| Compound | System | Method | Remark | Result |
|---|---|---|---|---|
| c-silicon | lithium interstitial paired with a single vacancy (Liᵢ–Va_Si), net spin 3 μB at charge 0 and 2 μB at charge -1 | HISS + one-dimensional multiphonon theory with HSE06 coupling | the spin is unsure; from an extrapolated curve; such values missed their lab check badly, and real capture can be far faster | direct multiphonon electron capture cross-section at 300 K, charge state 0 1.8e-16 cm² |
| monoclinic hafnia | oxygen-site sulfur (SO), on the O site with 3 Hf neighbours at a mean 2.08 Å, net spin 0 μB at charge +6 and 1 μB at charge +5, in a metastable form at charge +5 | r2SCAN + one-dimensional multiphonon theory with HSE06 coupling | it has rearranged away from the named sites; the same atoms are lower as another defect; one charge is never the lowest (negative U); an unsure charge correction; the carrier changes its orbital on the way; from an extrapolated curve; other routes probably dominate; such values missed their lab check badly, and real capture can be far faster | direct multiphonon electron capture cross-section at 300 K, charge state +6 1.1e-17 cm² |